r2SCAN predicts that AlZn2Zr2 (041) [Cmmm, No. 65] has a surface energy σ of 1.64 J m⁻².